compound; symmetry; case; functional; remark; surface formation energy [J/m²]
Pb2HgS3 (100) surface; C2/m; 6.0 Å thin film; r2SCAN meta-GGA; -; 0.54
Sr2Pd4P3 (100) surface; I-4m2; 8.4 Å thin film; DFT (PBEsol); -; 1.24
YRh2PdGa4; R-3m; (11-20) surface, 10.5 Å film; PET-MAD-S 1.6 (machine-learned potential); -; 1.46
Pt3Ag2 (10-11) surface; R-3m; 7.2 Å thin film; vdW-DF-C09; doubtful: it includes the strain energy of another functional's geometry; 2.17
MgLa2Y (100) surface; I-4m2; 4.9 Å thin film; SevenNet-l3i5 (machine-learned potential); -; 0.39
NbMn4P2 (100) surface; P42/mnm; 6.7 Å thin film; MACE-MPA-0 (machine-learned potential); -; 1.94
HgInPSe (11-20) surface; R3m; 12.6 Å thin film; r2SCAN+SOC; doubtful: it includes the strain energy of another functional's geometry; 0.43
Ca2PbSnO6 (010) surface; P21/c; 11.6 Å thin film; DFT (PBEsol); -; 1.16
Co3PtNi2 (001) surface; I41/amd; 10.5 Å thin film; EAM (force field); -; 2.04
L10 VIr (101) surface; -; 17.4 Å thin film; DFT (PBEsol); -; 2.44
WTi3C4; I4/mmm; (100) surface, 6.4 Å film; HSE06 hybrid DFT; doubtful: it includes the strain energy of another functional's geometry; 1.66
Hf4C2AsTe (11-20) surface; P-6m2; 3.4 Å thin film; rev-vdW-DF2; doubtful: it includes the strain energy of another functional's geometry; 1.65
Pt3Pd2 (110) surface; I4/mmm; 7.8 Å thin film; rev-vdW-DF2; doubtful: it includes the strain energy of another functional's geometry; 2.12
SrNiAl2 (11-20) surface; R3m; 4.2 Å thin film; r2SCAN meta-GGA; -; 1.08
IrTe5 (010) surface; C2/m; 4.1 Å thin film; r2SCAN meta-GGA; -; 0.33
Mg2ZnO3; Cmmm; (010) surface, 19.1 Å film; WC; doubtful: it includes the strain energy of another functional's geometry; 1.05
Ni3Sn2Sb (100) surface; Cmcm; 5.9 Å thin film; MACE-MPA-0 (machine-learned potential); -; 1.12
TaCo4Al5; P4/mmm; (110) surface, 6.0 Å film; r2SCAN meta-GGA; -; 2.45
MgLa2Co2 (100) surface; C2/m; 8.7 Å thin film; DFT (PBEsol); -; 0.97
RuAl2 (101) surface; I4/mmm; 11.7 Å thin film; DFT-LDA; doubtful: it includes the strain energy of another functional's geometry; 2.54
CaSc4Ga5 (101) surface; P4/mmm; 9.9 Å thin film; DFT-LDA; doubtful: it includes the strain energy of another functional's geometry; 1.51
Hf6CN5 (100) surface; C2/m; 13.5 Å thin film; r2SCAN meta-GGA; doubtful: it includes the strain energy of another functional's geometry; 1.52
LaNiCuSi2 (100) surface; I-4m2; 4.1 Å thin film; HSE06 hybrid DFT; doubtful: it includes the strain energy of another functional's geometry; 1.51
YWB4 (010) surface; Pbam; 11.6 Å thin film; r2SCAN+D3(BJ); -; 3.09
Zr4CSb2As (11-20) surface; P-3m1; 5.4 Å thin film; HSE06 hybrid DFT; doubtful: it includes the strain energy of another functional's geometry; 1.51
Nb2Ru (10-10) surface; P-3m1; 11.7 Å thin film; PET-OMat-S (machine-learned potential); -; 2.45
Ga5P2AsSb2 (100) surface; Imm2; 8.1 Å thin film; HSE06 hybrid DFT; -; 0.60
Cr2Rh2C (10-11) surface; R-3m; 9.3 Å thin film; MACE-MPA-0 (machine-learned potential); -; 2.15
Ca3Ag2Ge4 (010) surface; C2/m; 4.4 Å thin film; DFT-LDA; doubtful: it includes the strain energy of another functional's geometry; 1.06
cubic Rb3Bi (110) surface; -; 15.8 Å thin film; r2SCAN+SOC; doubtful: it includes the strain energy of another functional's geometry; 0.23
InGa2AlO6; C2/c; (001) surface, 10.4 Å film; r2SCAN+rVV10; doubtful: it includes the strain energy of another functional's geometry; 1.70
SrAg2SeTe (11-20) surface; P3m1; 9.0 Å thin film; HSE06 hybrid DFT; -; 0.38